r2SCAN with semicore states gives an O atom (bonded to 1 In and 3 Zn at 1.95 to 2.14 Å) in amorphous 5:1:6 indium-gallium-zinc oxide (quenched, defect-free, sample ID 4) (remark: such values missed their lab check; a learned potential made the glass) a ¹⁷O quadrupolar coupling constant C_Q of -2.47 MHz.
HSE06 on r2SCAN geometries gives an O atom (bonded to 1 Ga and 2 Zn at 1.84 to 1.95 Å) in amorphous 1:1:2 indium-gallium-zinc oxide (quenched, defect-free, sample ID 2) (remark: such values missed their lab check; a learned potential made the glass) a ¹⁷O quadrupolar coupling constant C_Q of 3.82 MHz.
r²SCAN predicts that an O atom (bonded to 1 In, 1 Ga and 2 Zn; 3.23 Å from the defect) at interstitial H (charge -1; as a hydroxyl; nearest metals Ga at 2.4 Å, Ga at 2.5 Å, Zn at 2.8 Å, Ga at 2.9 Å and Ga at 3.1 Å) in amorphous InGaZnO4 (remark: such values missed their lab check; a learned potential made the glass; metals trap two of the electrons, and in HSE06 such forms are almost never as stable as charge +1) has a ¹⁷O quadrupolar coupling constant C_Q of 2.05 MHz and an electric field gradient asymmetry parameter of 0.79.
HSE06 on r2SCAN geometries gives an O atom (bonded to 4 In at 2.10 to 2.23 Å) (the lower in coupling of 2 such) in non-crystalline In2O3 (quenched, defect-free, sample ID 2) (remark: such values missed their lab check; a learned potential made the glass) a ¹⁷O quadrupolar coupling constant C_Q of -3.08 MHz.
HSE06 on r2SCAN geometries predicts that an O atom (bonded to 1 In, 1 Ga and 1 Zn; 2.88 Å from the defect) at an O vacancy holding two H (charge 0; as two H on metals; the missing O was bonded to 2 In, 1 Ga and 1 Zn; nearest metals In at 1.6 Å, Ga at 1.8 Å, Zn at 2.7 Å, In at 3.3 Å and Ga at 3.8 Å) in amorphous 1:3:2 indium-gallium-zinc oxide (remark: such values missed their lab check; a learned potential made the glass; the structure isn't a minimum in HSE06; includes a lasting rearrangement of the glass) has a ¹⁷O quadrupolar coupling constant C_Q of 4.79 MHz.
r²SCAN gives an O atom (bonded to 4 In at 2.18 to 2.26 Å) in amorphous 10:1:1 indium-gallium-zinc oxide (quenched, defect-free, sample ID 2) (remark: such values missed their lab check; a learned potential made the glass) a ¹⁷O quadrupolar coupling constant C_Q of 3.07 MHz and an electric field gradient asymmetry parameter of 0.40.
r²SCAN gives an O atom (bonded to 2 In and 2 Zn; 3.14 Å from the defect) at an O vacancy holding two H (charge 0; as two H on metals; the missing O was bonded to 3 In; nearest metals In at 1.9 Å, In at 2.2 Å, In at 2.3 Å, Zn at 2.9 Å and Zn at 3.2 Å) in amorphous 4:2:3 indium-gallium-zinc oxide (remark: such values missed their lab check; a learned potential made the glass) a ¹⁷O quadrupolar coupling constant C_Q of 1.95 MHz and an electric field gradient asymmetry parameter of 0.60.
HSE06 on r2SCAN geometries gives an O atom (bonded to 1 In and 2 Ga; 2.79 Å from the defect) at interstitial H (charge -1; as H on metal; nearest metals Ga at 1.6 Å, Ga at 2.0 Å, Ga at 2.4 Å, In at 3.1 Å and Ga at 3.2 Å) in amorphous In-Ga oxide (In:Ga = 1:5) (remark: such values missed their lab check; a learned potential made the glass; usually not the lowest form at this charge; the sign means little, as η is near 1) a ¹⁷O quadrupolar coupling constant C_Q of 5.26 MHz.
LAK on r2SCAN geometries gives an O atom (bonded to 3 In and 1 Zn; 3.81 Å from the defect) at interstitial H (charge +1; as a hydroxyl; nearest metals In at 2.4 Å, In at 2.5 Å, In at 2.6 Å, In at 2.8 Å and In at 3.3 Å) in amorphous InZnO_x (In/Zn = 5/1) (remark: such values missed their lab check; a learned potential made the glass) a ¹⁷O quadrupolar coupling constant C_Q of -1.17 MHz.
LAK on r2SCAN geometries gives an O atom (bonded to 2 Ga and 1 Zn at 1.78 to 2.00 Å) in amorphous 2:3:1 indium-gallium-zinc oxide (quenched, defect-free, sample ID 1) (remark: such values missed their lab check; a learned potential made the glass) a ¹⁷O quadrupolar coupling constant C_Q of -3.58 MHz.
r²SCAN gives an O atom (bonded to 2 In and 2 Zn; 2.89 Å from the defect) at an O vacancy (charge 0; the missing O was bonded to 1 In and 2 Zn; nearest metals Zn at 1.6 Å, Zn at 1.7 Å, In at 1.9 Å, Zn at 3.0 Å and Zn at 3.0 Å) in amorphous In-Ga-Zn oxide (In:Ga:Zn = 1:3:6) (remark: such values missed their lab check; a learned potential made the glass) a ¹⁷O quadrupolar coupling constant C_Q of -3.04 MHz and an electric field gradient asymmetry parameter of 0.68.
LAK on r2SCAN geometries predicts that an O atom (bonded to 2 Ga and 1 Zn at 1.84 to 2.05 Å) in amorphous 2:1:3 indium-gallium-zinc oxide (quenched, defect-free, sample ID 2) (remark: such values missed their lab check; a learned potential made the glass) has a ¹⁷O quadrupolar coupling constant C_Q of -4.07 MHz.
r²SCAN gives an O atom (bonded to 4 Zn; 2.66 Å from the defect) at an O vacancy holding one H (charge -1; as H on metal; the missing O was bonded to 4 Zn; nearest metals Zn at 1.9 Å, Zn at 2.1 Å, Zn at 2.1 Å, Zn at 2.8 Å and Zn at 3.0 Å) in amorphous 1:1:4 indium-gallium-zinc oxide (remark: such values missed their lab check; a learned potential made the glass; it may ionize in a larger cell; metals trap two of the electrons, and in HSE06 such forms are almost never as stable as charge +1) a ¹⁷O quadrupolar coupling constant C_Q of -3.61 MHz and an electric field gradient asymmetry parameter of 0.79.
HSE06 on r2SCAN geometries predicts that an O atom (bonded to 3 In and 1 Zn; 3.15 Å from the defect) at interstitial H (charge +1; as a hydroxyl; nearest metals Zn at 2.5 Å, In at 2.6 Å, In at 2.6 Å, Zn at 2.6 Å and Zn at 2.9 Å) in amorphous InZnO_x (In/Zn = 1/1) (remark: such values missed their lab check; a learned potential made the glass; includes a lasting rearrangement of the glass) has a ¹⁷O quadrupolar coupling constant C_Q of -2.31 MHz.
r²SCAN predicts that an O atom (bonded to 1 In and 2 Ga at 1.88 to 2.18 Å) in amorphous 2:2:1 indium-gallium-zinc oxide (quenched, defect-free, sample ID 2) (remark: such values missed their lab check; a learned potential made the glass) has a ¹⁷O quadrupolar coupling constant C_Q of -4.33 MHz and an electric field gradient asymmetry parameter of 0.80.
HSE06 on r2SCAN geometries gives an O atom (bonded to 1 Ga and 2 Zn; to 2 Ga and 2 Zn without the defect; 3.70 Å from the defect) at interstitial H (charge -1; as a hydroxyl; nearest metals Ga at 2.3 Å, Zn at 2.3 Å, Zn at 2.4 Å, Zn at 2.6 Å and Zn at 2.7 Å) in amorphous GaZnO_x (Ga/Zn = 1/2) (remark: such values missed their lab check; a learned potential made the glass; metals trap two of the electrons, and in HSE06 such forms are almost never as stable as charge +1; includes a lasting rearrangement of the glass) a ¹⁷O quadrupolar coupling constant C_Q of 3.32 MHz.
HSE06 on r2SCAN geometries gives an O atom (bonded to 3 Ga; 3.41 Å from the defect) at interstitial H (charge +1; as a hydroxyl; nearest metals Zn at 2.4 Å, In at 2.6 Å, In at 2.6 Å, Ga at 2.9 Å and Ga at 3.0 Å) in amorphous In-Ga-Zn oxide (In:Ga:Zn = 1:2:1) (remark: such values missed their lab check; a learned potential made the glass) a ¹⁷O quadrupolar coupling constant C_Q of 5.69 MHz.
LAK on r2SCAN geometries predicts that an O atom (bonded to 4 Zn; to 5 Zn without the defect; 2.96 Å from the defect) at an O vacancy (charge 0; the missing O was bonded to 4 Zn; nearest metals Zn at 1.4 Å, Zn at 1.7 Å, Zn at 2.1 Å, Zn at 2.5 Å and Zn at 3.6 Å) in amorphous InZnO_x (In/Zn = 1/5) (remark: such values missed their lab check; a learned potential made the glass) has a ¹⁷O quadrupolar coupling constant C_Q of 1.52 MHz.
HSE06 on r2SCAN geometries predicts that an O atom (bonded to 1 In and 3 Zn; 3.01 Å from the defect) at an O vacancy holding one H (charge +1; as H on metal; the missing O was bonded to 3 In; nearest metals In at 2.0 Å, In at 2.3 Å, In at 2.5 Å, Zn at 3.6 Å and In at 3.7 Å) in amorphous 3:1:2 indium-gallium-zinc oxide (remark: such values missed their lab check; a learned potential made the glass; the sign means little, as η is near 1) has a ¹⁷O quadrupolar coupling constant C_Q of -1.83 MHz.
HSE06 on r2SCAN geometries predicts that an O atom (bonded to 3 Ga; 2.92 Å from the defect) at an O vacancy (charge 0; the missing O was bonded to 3 Ga; nearest metals Ga at 1.1 Å, Ga at 1.7 Å, Ga at 2.6 Å, Ga at 3.1 Å and Ga at 3.5 Å) in non-crystalline Ga2O3 (remark: such values missed their lab check; a learned potential made the glass) has a ¹⁷O quadrupolar coupling constant C_Q of 6.75 MHz.
LAK on r2SCAN geometries gives an O atom (bonded to 1 In and 3 Zn at 2.04 to 2.12 Å) in amorphous InZnO_x (In/Zn = 1/3) (quenched, defect-free, sample ID 3) (remark: such values missed their lab check; a learned potential made the glass) a ¹⁷O quadrupolar coupling constant C_Q of -2.15 MHz.
r²SCAN gives an O atom (bonded to 1 Ga and 2 Zn; to 2 Ga and 2 Zn without the defect; 2.67 Å from the defect) at an O vacancy holding two H (charge +2; as one H on metal and a hydroxyl; the missing O was bonded to 2 Ga and 2 Zn; nearest metals Ga at 1.8 Å, Zn at 2.2 Å, Ga at 2.3 Å, Zn at 2.5 Å and Ga at 3.2 Å) in amorphous Ga-Zn oxide (Ga:Zn = 5:1) (remark: such values missed their lab check; a learned potential made the glass) a ¹⁷O quadrupolar coupling constant C_Q of -4.35 MHz and an electric field gradient asymmetry parameter of 0.88.
HSE06 on r2SCAN geometries gives an O atom (bonded to 4 In at 2.18 to 2.30 Å) in amorphous In-Zn oxide (In:Zn = 2:1) (defect-free, quenched sample 1) (remark: such values missed their lab check; a learned potential made the glass) a ¹⁷O quadrupolar coupling constant C_Q of -1.94 MHz.
HSE06 on r2SCAN geometries predicts that an O atom (bonded to 3 In and 1 Zn; 2.68 Å from the defect) at an O vacancy holding one H (charge +1; as H on metal; the missing O was bonded to 3 In and 1 Ga; nearest metals In at 2.1 Å, Ga at 2.2 Å, In at 2.3 Å, In at 2.7 Å and Zn at 3.0 Å) in amorphous 4:1:1 indium-gallium-zinc oxide (remark: such values missed their lab check; a learned potential made the glass) has a ¹⁷O quadrupolar coupling constant C_Q of 2.34 MHz.
HSE06 on r2SCAN geometries gives an O atom (bonded to 2 In and 2 Zn; 2.47 Å from the defect) at interstitial H (charge +1; as a hydroxyl; nearest metals Zn at 2.3 Å, In at 2.6 Å, In at 2.7 Å, In at 2.7 Å and Zn at 3.0 Å) in amorphous 5:1:3 indium-gallium-zinc oxide (remark: such values missed their lab check; a learned potential made the glass) a ¹⁷O quadrupolar coupling constant C_Q of 1.54 MHz.
r²SCAN gives an O atom (bonded to 3 In at 2.07 to 2.13 Å) in amorphous InGaO_x (In/Ga = 3/1) (quenched, defect-free, sample ID 4) (remark: such values missed their lab check; a learned potential made the glass) a ¹⁷O quadrupolar coupling constant C_Q of 5.91 MHz and an electric field gradient asymmetry parameter of 0.17.
LAK on r2SCAN geometries predicts that an O atom (bonded to 1 In and 2 Ga at 1.81 to 2.22 Å) in amorphous 1:4:1 indium-gallium-zinc oxide (quenched, defect-free, sample ID 2) (remark: such values missed their lab check; a learned potential made the glass) has a ¹⁷O quadrupolar coupling constant C_Q of 4.26 MHz.
LAK on r2SCAN geometries gives an O atom (bonded to 1 In, 1 Ga and 2 Zn; 2.84 Å from the defect) at interstitial H (charge -1; as H on metal; nearest metals Zn at 1.6 Å, In at 2.1 Å, Ga at 2.7 Å, Zn at 2.8 Å and In at 3.2 Å) in amorphous 2:1:1 indium-gallium-zinc oxide (remark: such values missed their lab check; a learned potential made the glass; usually not the lowest form at this charge) a ¹⁷O quadrupolar coupling constant C_Q of 3.01 MHz.
r²SCAN gives an O atom (bonded to 2 In, 1 Ga and 1 Zn; 2.36 Å from the defect) at interstitial H (charge -1; as a hydroxyl; nearest metals Zn at 2.5 Å, In at 2.6 Å, Ga at 2.6 Å, Zn at 2.6 Å and Zn at 2.7 Å) in amorphous 2:1:2 indium-gallium-zinc oxide (remark: such values missed their lab check; a learned potential made the glass; it may ionize in a larger cell; metals trap two of the electrons, and in HSE06 such forms are almost never as stable as charge +1) a ¹⁷O quadrupolar coupling constant C_Q of 2.72 MHz and an electric field gradient asymmetry parameter of 0.59.